Simulation summary

Within HSE06, Cd2Nb in P6/mmm is found to have a formation energy from the elements of 0.34 eV/atom.
PbAgBaNaSe4 in I-4 was studied in r2SCAN, where its average volume per atom equals 29.9 Å3/atom.
CaLi2GeSe2S2 in Fmm2 was studied in HSE06, where its formation energy from the elements equals -1.26 eV/atom.
Within LDA, Ta2Nb4C3 in P3m1 (remark: doubtful: it includes the strain energy of another functional's geometry) is found to have a formation energy from the elements of -0.58 eV/atom.
Within PET-OMAD-S (machine-learned potential), PtNiSi4 in P4/mmm is found to have an E_mix (ref. NiSi2 and PtSi2, both Fm-3m) of 18.41 meV/atom.
Within r2SCAN, ZnCdMgTe3 in P6_3mc is found to have an average volume per atom of 32.5 Å3/atom.
AlTl2La3 in C2/m was studied in PBEsol (remark: doubtful: it relaxed to a cell whose proportions differ from the given one's by over 8%), where its electronic density of states near the Fermi level (within about 0.4 eV) equals 0.821 states/eV per atom and its largest normal-mode wavenumber at the simulation cell's Brillouin-zone center equals 201.1 cm⁻¹.
ilmenite (FeTiO3) was studied in r2SCAN, where its magnetic moment equals 0.80 μB per atom.
PdTi6Sb2 in P-62m was studied in rMS-RPBEl, where its formation energy from the elements equals -0.49 eV/atom.
Within rev-vdW-DF2, AuTi3 in I4/mmm is found to have a formation energy from the elements of -0.25 eV/atom.
Within r2SCAN, Al5InN4As2 in R3 ((0001) biaxial strain, ε = +2.4%) is found to have a (0001) out-of-plane strain of -1.302 %.
Within LDA, Al2Cd2S2Se3 in P-3m1 is found to have an elastic tensor component C33 of 53.75 GPa, an elastic tensor component C44 of 13.21 GPa and a polycrystalline Poisson's ratio ν (Hill average) of 0.292.